Computed values

Formula & Symmetry & System & experiment & Functional & Remark & Result \\
\hline
Pt$_{4}$KGe$_{12}$ & Im-3 & (100) surface & - & DFT-r2SCAN & - & E$_{surf}$ 0.79 J/m2 \\
Ta2NbCo3Si3 & Imm2 & (100) surface, no spin & - & DFT-r2SCAN & - & ionization potential (IP) 4.37 eV \\
SnPdSr$_{3}$O$_{6}$ & C2/c & - & - & a learned potential, on a structure that the potential relaxed and DFT didn't & - & volume after relaxation with a machine-learning interatomic potential instead of DFT 14.51 Å³ per atom; MLIP formation energy (MLIP-relaxed structure, no DFT relaxation) -2.436 eV/atom; MLP-predicted formation energy with respect to competing phases for a structure relaxed by the MLP only, without DFT 34 meV atom⁻¹ \\
Ti4C3As & P63/mmc & - & - & DFT-r2SCAN & - & ρ$_{calc}$ 5.38 g/cm³; E$_{hull}$ (compound itself excluded from the hull) 2 meV atom⁻¹; cohesive energy (E$_{coh}$) 6.56 eV/atom; electronic DOS g(E$_{F}$) 0.46 per eV per atom \\
Hf$_{2}$MgLiB$_{5}$ & R-3m & - & - & DFT-r2SCAN & - & ρ$_{calc}$ 6.96 g/cm³; E$_{hull}$ (compound itself excluded from the hull) 9 meV atom⁻¹; cohesive energy (E$_{coh}$) 5.98 eV/atom; electronic DOS g(E$_{F}$) 0.12 per eV per atom \\
BaSe$_{3}$S$_{4}$ & P3 & - & - & r2SCAN+rVV10 & - & formation enthalpy -0.58 eV/atom \\
ScBe$_{3}$N$_{3}$ & P6$_{3}$/mmc & V$_{\mathrm{N}}^{×}$ & - & DFT-r2SCAN & - & change in net magnetic moment per vacancy 0.00 μ_B \\
InLi$_{3}$Se$_{2}$Cl$_{2}$ & P-4m2 & S$_{\mathrm{Cl}}$ & - & r2SCAN+rVV10, against HSE06's band edges & - & donor CTL below the CB minimum 2.32 eV \\
Ag$_{2}$CsI$_{3}$ & P-4m2 & - & - & r2SCAN+rVV10 & - & magnetization M 0.00 μ_B/atom \\
Ga$_{2}$Zr & I4$_{1}$/amd & (118) surface & - & DFT-r2SCAN & - & workfunction 4.12 eV \\
Mo$_{3}$Sb & Pm-3n & - & - & DFT-r2SCAN & - & magnetization M 0.00 μ_B/atom \\
niobium monoboride & I4$_{1}$/amd & (001) surface, slab: large & - & DFT-r2SCAN & - & H adsorption energy (r2SCAN) -1.00 eV; N adsorption energy (r2SCAN) -3.05 eV; hydrogen adsorption energy minus nitrogen adsorption energy with the r2SCAN meta-GGA functional 2.05 eV \\
tantalum ditelluride & C2/m & - & TaTe2 (monoclinic, C2/m): density 9.4 g/cm³ (298 K) & r2SCAN+D4 & - & ρ$_{calc}$ 8.95 g/cm³; E$_{hull}$ (compound itself excluded from the hull) 11 meV atom⁻¹; electronic DOS g(E$_{F}$) 0.38 per eV per atom \\
Al$_{15}$ZrHfPa$_{3}$Lu$_{20}$C$_{32}$ & P1 & (001) surface & - & DFT-r2SCAN & on the LuAl7 side of (001), C next to Lu, H to C and Lu & r2SCAN activation energy for dissociation of adsorbed CH$_{4}$ 1.24 eV; activation barrier E$_{a}$ for dissociative adsorption of CH$_{4}$(g) calculated with the r2SCAN functional 0.95 eV; E$_{TS}$ for CH$_{4}$ dissociation in r2SCAN 0.95 eV \\
ZnSi2CN2 & P63mc & - & - & DD-RSH-CAM with spin-orbit coupling & - & computed lowest direct band-to-band transition energy minus band gap in DD-RSH-CAM 0.11 eV \\
InBrCl2 & C2/c & - & - & r2SCAN+rVV10 & - & m*$_{DOS}$,e 0.49 mₑ; m*$_{DOS}$,h 7.18 mₑ; smallest splitting between the lowest and next conduction bands near the conduction band minimum 0.19 eV; electron effective mass in the lightest direction 0.48 mₑ; largest principal value of the conduction-band effective mass tensor 0.55 mₑ; energy of the lowest opposite-spin conduction state above the conduction band minimum 0.00 eV \\
Cu2HfO4 & I41/a & - & - & r2SCAN+U & - & ρ$_{calc}$ 8.70 g/cm³; E$_{hull}$ (compound itself excluded from the hull) 41 meV atom⁻¹ \\
InNi$_{5}$Te$_{2}$ & I4/mmm & - & - & DFT-r2SCAN & - & modulus of elasticity in shear 23 GPa; elastic modulus (E) 56 GPa \\
Ca$_{3}$Li$_{4}$Si$_{2}$N$_{6}$ & C2/m & - & - & DFT-HSE06 & - & computed energy band gap 3.80 eV \\
delafossite CuPrO$_{2}$ & - & - & - & DFT-r2SCAN & - & ⟨γ⟩_Wulff 0.74 J/m2; percentage of total facet area from the dominant form in the equilibrium morphology 85 %; degree of flatness of the equilibrium particle shape 1; particle elongation (Gibbs–Wulff construction) 1.49; Wulff crystal sphericity 0.84; formation energy of a 5 nm nanoparticle -2.279 eV/atom \\
IrRuY$_{2}$ & Pmma & (013) surface & - & DFT-r2SCAN & - & workfunction 3.57 eV \\
Nb2Mo2O11 & Imm2 & (010) surface & - & r2SCAN+rVV10 & - & semilocal ionisation potential IP = E$_{vac}$ − E$_{V}$ 8.64 eV; electron affinity at the semilocal level 6.49 eV \\
Ba15LaAcSn15O48 & R3 & - & - & B3LYP & - & cell volume per atom 14.8 Å³ per atom \\
Mo$_{2}$WB$_{2}$ & P4/mbm & - & - & DFT-r2SCAN & - & formation enthalpy -0.37 eV/atom \\